First-principles data

| formula | space group | system | functional | volume [Å³ per atom] |
|---|---|---|---|---|
| InGeSbO$_6$ | P312, #149 | - | DFT (r2SCAN) | 11.3 |
| Bi$_2$CdGeO$_6$ | Cc, #9 | - | hybrid DFT (HSE06) | 15.5 |
| BaCN$_2$ | P6$_3$/mmc, #194 | - | DFT (PBEsol) | 19.4 |
| K$_2$TlSbO$_3$ | R3, #146 | - | r2SCAN+rVV10 | 21.5 |
| Th$_7$O$_{12}$Se$_2$ | P$\bar{6}$, #174 | treated as non-magnetic | hybrid DFT (HSE06) | 15.0 |
| SiP$_3$OF$_2$ | P1, #1 | - | r2SCAN+rVV10 | 19.4 |
| NaAgSe | Cmcm, #63 | - | r2SCAN+rVV10 | 22.2 |
| RuPtSb$_4$ | Pc, #7 | treated as non-magnetic | DFT (r2SCAN) | 22.7 |
| CsRbCu2Se2 | P21/m | - | r2SCAN+rVV10 | 33.6 |
| Nb$_2$CN | P4/mmm, #123 | - | DFT (r2SCAN) | 11.0 |
| Na2Pd3AgIn2 | P-4m2 | - | DFT (r2SCAN) | 17.7 |
| KPd$_3$IrTe$_5$ | R3m, #160 | - | r2SCAN+rVV10 | 24.0 |
| Li$_2$H | R$\bar{3}$m, #166 | - | rev-vdW-DF2 | 11.5 |
| Pt$_6$HgIn$_5$ | P$\bar{6}$2m, #189 | - | r2SCAN+rVV10 | 20.1 |
| LiTl$_2$YCl$_6$ | Fm$\bar{3}$m, #225 | - | DFT (r2SCAN) | 27.0 |
| Ba(IO$_3$)(NO$_3$) | Pmn2$_1$, #31 | - | r2SCAN+rVV10 | 17.3 |
| Li$_2$PdGa$_2$ | I4$_1$/amd, #141 | - | DFT (PBE) | 16.9 |
| SrPd$_3$In$_2$ | P6mm, #183 | - | DFT (r2SCAN) | 21.2 |
| Tl$_5$Se$_3$ | I4/m, #87 | - | DFT (r2SCAN) | 29.6 |
| LuRuZn$_2$ | Fm$\bar{3}$m, #225 | - | DFT (r2SCAN) | 16.1 |
| LuI$_2$Br | P$\bar{1}$, #2 | - | r2SCAN+rVV10 | 38.3 |
| CsBaF$_3$ | R3c, #161 | - | DFT (r2SCAN) | 24.9 |
| Cs4K2(O2)3 | Immm | - | DFT (r2SCAN) | 24.3 |
| Sr$_2$GaNbO$_6$ | R$\bar{3}$m, #166 | - | r2SCAN+rVV10 | 12.3 |